Calculated properties

crystal, symmetry, system, theory, WF [eV]
TiTa2W3, P2/m, "(100) surface, 8.4 Å film", DFT (PBEsol), 3.96
LaTe, -, "(001) slab, about 10 Å thick, with Y for the outermost La", DFT (PBE), 3.10
PdNiAgIn2(11-20) surface, No. 156, 4.4 Å film, PW91, 4.14
MoCo(101) surface, No. 123, 8.5 Å film, r2SCAN meta-GGA, 5.00
PtAs2(10-11) surface, No. 164, 15.7 Å film, DFT (PBE), 4.72
fct FePt(110) surface, -, 9.5 Å film, DFT (PBEsol), 4.99
TiGeSi, Fdd2, "(100) surface, 4.9 Å film", DFT (PBE), 4.65
HfC, -, "(001) film, about 12 Å thick", DFT (PBE), 4.36
NiAuSn8(010) surface, No. 21, 11.6 Å film, DFT-LDA, 4.21
InTe(001) surface, No. 225, 6.3 Å film, DFT (PBE), 4.33
PtCuSn2(10-10) surface, No. 164, 14.2 Å film, DFT (PBE), 4.38
L11 NiCu(11-20) surface, No. 166, 4.9 Å film, DFT (PBEsol), 4.55